Simulation summary

## amorphous phase of In-Ga-Zn-O with 5:1:6 cation stoichiometry, O atom (bonded to 4 Zn; 2.72 Å from the defect) at interstitial H (charge -1; as a hydroxyl; nearest metals Zn at 2.4 Å, In at 2.4 Å, Zn at 2.4 Å, In at 2.5 Å and Zn at 2.9 Å)
r²SCAN results
remark: not checked against measurements; a learned potential made the glass; the structure isn't a minimum in HSE06; it may ionize in a larger cell; metals trap two of the electrons, and in HSE06 such forms are almost never as stable as charge +1; without the cell's charged background, about 0.2 eV higher per unit of positive charge; with the core hole its sign may differ
initial-state O 1s binding-energy shift (relative to its element's mean in the defect-free film): -0.17 eV
initial-state O 1s binding-energy shift (relative to the same atom without the defect): -0.03 eV